DFT results

Q: What does HSE06+D3 give for monoclinic germanium diselenide (P2_1/c) (same cell size and shape as SiSe2)?
A: The nearest-neighbor distance averaged over all atoms is 2.358 angstrom and the Ge-site bond length averaged over the 4 nearest neighbours is 2.360 angstrom.

Task: estimate the r²SCAN result for cubic intermetallic PtGa (Pm-3m) (same cell size and shape as PtAl).
Answer: nearest-neighbor distance averaged over all atoms 2.655 angstrom and Ga-site bond length averaged over the 8 nearest neighbours 2.655 angstrom

Q: What does r²SCAN give for orthorhombic intermetallic TiCo3Pt5 (Imm2) (same cell size and shape as TiCo3Ni5)?
A: The nearest-neighbor distance averaged over all atoms is 2.428 angstrom and the Pt-site bond length averaged over the 12 nearest neighbours is 2.511 angstrom.

Q: What does r²SCAN give for AlP (F-43m) (on the lattice of AlAs)?
A: The nearest-neighbor distance averaged over all atoms is 2.459 angstrom and the P-site bond length averaged over the 4 nearest neighbours is 2.459 angstrom.

Task: estimate the GGA-PBEsol result for Sr8Sn3GeP8 (P1) (on the lattice of Ba8Sn3GeP8).
Answer: nearest-neighbor distance averaged over all atoms 2.740 angstrom and mean first-shell distance at the Sr site 3.400 angstrom

Q: What does GGA-PBEsol give for UCoP2 (P4/nmm) (+3% uniaxial strain along [001], other dimensions held)?
A: The nearest-neighbor distance averaged over all atoms is 2.473 angstrom, the d_min(U–first shell) is 2.834 angstrom and the longest U–X distance (X = first-shell neighbor) is 3.075 angstrom.

Task: estimate the r²SCAN result for La4Y3AlO12 (P-1) (+2.4% biaxial strain in the (100) plane, other dimensions held).
Answer: nearest-neighbor distance averaged over all atoms 2.191 angstrom, d_min(Al–first shell) 1.968 angstrom and longest Al–X distance (X = first-shell neighbor) 2.085 angstrom

Task: estimate the r²SCAN result for cadmium dolomite (MgCdC2O6) (-4.5% strain along [11-20], no Poisson relaxation).
Answer: nearest-neighbor distance averaged over all atoms 1.454 angstrom, d_min(Mg–first shell) 2.012 angstrom and longest Mg–X distance (X = first-shell neighbor) 2.064 angstrom

Q: What does r²SCAN give for a sheet of Na2BrI?
A: The nearest-neighbor distance averaged over all atoms is 2.914 angstrom, the z_max − z_min of the atomic positions is 3.429 angstrom, the lattice parameter along the a axis is 5.055 angstrom and the Na-site bond length averaged over the 7 nearest neighbours is 3.378 angstrom.

Task: estimate the r²SCAN result for monoclinic hafnium titanium nitride (HfTi2N3) (C2/m) ((010) biaxial strain, ε∥ = +1%, ε⊥ = 0).
Answer: nearest-neighbor distance averaged over all atoms 2.131 angstrom, d_min(Ti–first shell) 2.084 angstrom and longest Ti–X distance (X = first-shell neighbor) 2.314 angstrom

Task: estimate the r²SCAN result for monoclinic silver sulphide (C2/m) (same cell size and shape as In2S).
Answer: nearest-neighbor distance averaged over all atoms 2.548 angstrom and mean first-shell distance at the Ag site 2.637 angstrom

Q: What does r²SCAN give for tetragonal intermetallic Ba5SrLa2In8 (I4/mmm) ((100) biaxial strain, ε∥ = +2%, ε⊥ = 0)?
A: The nearest-neighbor distance averaged over all atoms is 3.563 angstrom, the d_min(Ba–first shell) is 3.601 angstrom and the longest Ba–X distance (X = first-shell neighbor) is 4.430 angstrom.

Task: estimate the r²SCAN result for trigonal niobium subcarbide (P-3m1) ((11-20) biaxial strain, ε∥ = +2%, ε⊥ = 0).
Answer: nearest-neighbor distance averaged over all atoms 2.210 angstrom, d_min(Nb–first shell) 2.210 angstrom and longest Nb–X distance (X = first-shell neighbor) 2.235 angstrom

Task: estimate the GGA-PBEsol result for rhombohedral intermetallic CoFe6 (R-3m) (same cell size and shape as CoCu6).
Answer: nearest-neighbor distance averaged over all atoms 2.484 angstrom and Fe-site bond length averaged over the 12 nearest neighbours 2.516 angstrom

Task: estimate the GGA-PBEsol result for CrTe2 (Pnnm) (+1% biaxial strain in the (001) plane, other dimensions held) (remark: not the ground state).
Answer: nearest-neighbor distance averaged over all atoms 2.651 angstrom, d_min(Cr–first shell) 2.651 angstrom and longest Cr–X distance (X = first-shell neighbor) 2.651 angstrom

Q: What does r²SCAN give for monoclinic Zn2SeTe (Cm) (same cell size and shape as Mn2SeTe)?
A: The nearest-neighbor distance averaged over all atoms is 2.576 angstrom and the Zn-site bond length averaged over the 4 nearest neighbours is 2.632 angstrom.

Task: estimate the r²SCAN result for orthorhombic HfTi2SiO8 (Pmmn) (same cell size and shape as HfSn2SiO8).
Answer: nearest-neighbor distance averaged over all atoms 1.913 angstrom and Ti-site bond length averaged over the 6 nearest neighbours 2.026 angstrom

Q: What does HSE give for rhombohedral cesium hexafluorotantalate(V) (R-3m) (same cell size and shape as RbTaF6)?
A: The nearest-neighbor distance averaged over all atoms is 2.073 angstrom and the Cs-site bond length averaged over the 12 nearest neighbours is 3.257 angstrom.

Q: What does r²SCAN give for Mg4La4BiAs3O2 (Amm2) (on the lattice of Mg4La4BiSb3O2)?
A: The nearest-neighbor distance averaged over all atoms is 2.610 angstrom and the As-site bond length averaged over the 9 nearest neighbours is 3.167 angstrom.

Q: What does HSE06+D3 give for monoclinic gold trichloride (P2_1/c) (-1.5% strain along [100], no Poisson relaxation)?
A: The nearest-neighbor distance averaged over all atoms is 2.267 angstrom, the d_min(Cl–first shell) is 2.241 angstrom and the longest Cl–X distance (X = first-shell neighbor) is 2.345 angstrom.

Q: What does r²SCAN give for orthorhombic tantalum tungsten carbide (TaWC2) (Imm2) (same cell size and shape as TaWN2)?
A: The nearest-neighbor distance averaged over all atoms is 2.183 angstrom and the C-site bond length averaged over the 6 nearest neighbours is 2.206 angstrom.

Task: estimate the r²SCAN result for Mo3TaC2N2 (R-3m) (on the lattice of Zr3TaC2N2).
Answer: nearest-neighbor distance averaged over all atoms 2.225 angstrom and Mo-site bond length averaged over the 6 nearest neighbours 2.295 angstrom

Q: What does HSE give for BaSrScSbO6 (R3) (on the lattice of BaSrScBiO6)?
A: The nearest-neighbor distance averaged over all atoms is 2.184 angstrom and the Sb-site bond length averaged over the 6 nearest neighbours is 2.010 angstrom.

Task: estimate the r²SCAN result for Sc5Rh4Pd (P4/mmm) (on the lattice of Sc5Co4Pd).
Answer: nearest-neighbor distance averaged over all atoms 2.714 angstrom and Rh-site bond length averaged over the 8 nearest neighbours 2.714 angstrom

Task: estimate the GGA-PBEsol result for monoclinic intermetallic CoPtAl2 (P2_1) (+1.5% strain along [100], no Poisson relaxation).
Answer: nearest-neighbor distance averaged over all atoms 2.440 angstrom, d_min(Co–first shell) 2.419 angstrom and longest Co–X distance (X = first-shell neighbor) 2.963 angstrom

Q: What does r²SCAN give for trigonal V3Si5C8 (P3m1) (same cell size and shape as Nb3Si5C8)?
A: The nearest-neighbor distance averaged over all atoms is 1.953 angstrom and the V-site bond length averaged over the 4 nearest neighbours is 2.026 angstrom.

Task: estimate the r²SCAN result for trigonal molybdenum cobalt nickel silicide (Mo3CoNi2Si3) (P3m1) (same cell size and shape as Nb3CoNi2Si3).
Answer: nearest-neighbor distance averaged over all atoms 2.395 angstrom and mean first-shell distance at the Mo site 2.653 angstrom

Q: What does r²SCAN give for trigonal Ga3As2Sb (P-3m1) (same cell size and shape as In3As2Sb)?
A: The nearest-neighbor distance averaged over all atoms is 2.783 angstrom and the Ga-site bond length averaged over the 6 nearest neighbours is 2.934 angstrom.

Q: What does r²SCAN give for trigonal intermetallic Y2Ni4In3 (P-3m1) (same cell size and shape as Y2Pd4In3)?
A: The nearest-neighbor distance averaged over all atoms is 2.634 angstrom and the mean first-shell distance at the Ni site is 3.059 angstrom.

Task: estimate the r²SCAN result for YPt2B2C (I4/mmm) (+2% uniaxial strain along [001], other dimensions held).
Answer: nearest-neighbor distance averaged over all atoms 1.947 angstrom, d_min(C–first shell) 1.489 angstrom and longest C–X distance (X = first-shell neighbor) 1.489 angstrom

Task: estimate the r²SCAN result for a 2D sheet of WMoS3Te (+3.2% equibiaxial in-plane strain).
Answer: nearest-neighbor distance averaged over all atoms 2.479 angstrom, z_max − z_min of the atomic positions 3.417 angstrom, d_min(S–first shell) 2.417 angstrom and longest S–X distance (X = first-shell neighbor) 2.456 angstrom

Q: What does GGA-PBEsol give for PdAu3Ga6 (P3m1)?
A: The nearest-neighbor distance averaged over all atoms is 2.581 angstrom, the lattice parameter along the a axis is 4.020 angstrom, the unit-cell parameter c is 13.03 angstrom and the mean first-shell distance at the Ga site is 2.799 angstrom.